1. diamond cubic Si, interstitial Zn: DD-RSH-CAM nearest-neighbor Zn-Si distance (charge state +2) 2.46 Å, nearest-neighbor Zn-Si distance (charge state +1) 2.46 Å, nearest-neighbor Zn-Si distance (charge state 0) 2.45 Å
2. beta-MoSi2, interstitial Zn: DD-RSH-CAM (remark: this charge state isn't settled) nearest-neighbor Zn-Si distance (charge state +2) 2.15 Å, nearest-neighbor Zn-Si distance (charge state -2) 2.24 Å
3. zinc-blende GeSi (F-43m), interstitial Zn: r2SCAN meta-GGA (remark: this charge state isn't settled) nearest-neighbor Zn-Si distance (charge state +1) 2.46 Å